Computed values

We ran GGA-PBEsol on the band of the antisymmetric Hf-N stretch of N bonded to two C and Hf (mixed with the rock of CH3 bonded to C; skeletal bend at N bonded to two C and Hf; one mode per cell) at the reacting site after the step Si-H* + Hf(NEtMe)4 → Si-Hf(NEtMe)3* + HNEtMe on Si(111), with one H on each top Si atom (1.2 nm² cell) (remark: the product may have lower forms) and found that its average bond length for the stretching mode is 2.007 angstrom.

When the band of the antisymmetric N-H stretch of NH2 bonded to Hf and Si (one mode per cell) at the reacting site after the step N-H* + HfCl4 → N-HfCl3* + HCl on alpha-cristobalite SiO2 (101) surface carrying 4.9 × 10¹⁴ NH2/cm² (1.6 nm² cell) is calculated with GGA-PBEsol (remark: one of several forms of this termination; the product may have lower forms), the average bond length for the stretching mode is 1.030 angstrom.

We ran GGA-PBEsol on the band of the O-H stretch of weakly hydrogen-bonded OH bonded to two Al and Mo (one mode per cell) at the reacting site after the step O-H* + O-MoF5* → (O)2MoF4* + HF (earlier: MoF6 binds at O-H and loses F as HF) on hydroxylated α-Al2O3(0001), with 15.3 bridging OH per nm² (1.4 nm² cell) (remark: the product may have lower forms) and found that its average bond length for the stretching mode is 0.976 angstrom.

We ran rev-vdW-DF2 on the band of the Ge-O stretch of O bonded to Ge and Hf (mixed with the Hf-O stretch of O bonded to Ge and Hf; one mode per cell) at the reacting site after the step O-H* + HfCl4 → O-HfCl3* + HCl on Ge(100)-(2×1), with one OH and one H on each dimer, and every OH on the same side of the row (1.3 nm² cell) (remark: the product may have lower forms) and found that its average bond length for the stretching mode is 1.821 angstrom.

We ran rev-vdW-DF2 on the band of the Ga-N stretch of NH2 bonded to Ga (mixed with the torsion of NH2 bonded to Ga; motion of the slab's own bonds; 10 modes per cell) on (0001) surface of GaN with three quarters of the outermost gallium atoms bonded to NH2 and the remainder to NH3 (1.0 nm² cell) (remark: the slab has an unscreened polarization field) and found that its average bond length for the stretching mode is 1.934 angstrom.

When the band of the S-C stretch of CH2 bonded to C and S (mixed with the skeletal bend at CH2 bonded to C and S; one mode per cell) at the reacting site after the step EtSH → SEt* + H* (EtSH dissociates at a bond to H) on adsorbate-free Cu(111) (0.9 nm² cell) is calculated with rev-vdW-DF2 (remark: the product may have lower forms), the average bond length for the stretching mode is 1.866 angstrom.

When the band of the Si-Si stretch of SiH2 bonded to two Si (mixed with the motion of the slab's own bonds; Si-Si stretch of SiH2 bonded to Si; one mode per cell) at the reacting site after the step Si2H6(g) → Si2H5* + H* (at the two atoms of one dimer (bare Si and bare Si)) on clean Si0.75Ge0.25(001)-2×1 (2.4 nm² cell) is calculated with r²SCAN+rVV10 (remark: the product may have lower forms), the average bond length for the stretching mode is 2.342 angstrom, the Cartesian interatomic force constant along the bond is 8.6 eV/Å² and the weight of the assigned motion in the band is 55 %.

We ran r²SCAN+rVV10 on the band of the Si-H stretch of SiH bonded to three C (the lower in wavenumber of 2 such; 2 modes per cell) at the reacting site after the step Si-H* + HfCl4 → Si-HfCl3* + HCl on 4H-SiC(0001) surface with each topmost Si atom terminated by one H (1.0 nm² cell) (remark: the product may have lower forms) and found that its average bond length for the stretching mode is 1.522 angstrom and its Cartesian interatomic force constant along the bond is 12.3 eV/Å².

We ran rev-vdW-DF2 on the band of the antisymmetric Si-N stretch of NH bonded to two Si (one mode per cell) at the reacting site before the step N-H* + Hf(NEtMe)4 → N-Hf(NEtMe)3* + HNEtMe on β-Si3N4(0001) with 6.0 NH2 and 6.0 NH per nm² (1.5 nm² cell) and found that its average bond length for the stretching mode is 1.718 angstrom.

When the band of the antisymmetric C-H stretch of CH3 bonded to N (the lower in wavenumber of 2 such; one mode per cell) at the reacting site after the step N-H* + Hf(NEtMe)4 → N-Hf(NEtMe)3* + HNEtMe on AlN(10-10), with one NH2 on each top Al and one H on each top N (0.9 nm² cell) is calculated with GGA-PBEsol (remark: the product may have lower forms), the average bond length for the stretching mode is 1.114 angstrom.

When the band of the antisymmetric C-H stretch of CH3 bonded to C (2 modes per cell) at the reacting site after the step EtSH → SEt* + H* (EtSH dissociates at a bond to H) on adsorbate-free Ru(0001) (1.0 nm² cell) is calculated with rev-vdW-DF2 (remark: the product may have lower forms), the average bond length for the stretching mode is 1.102 angstrom.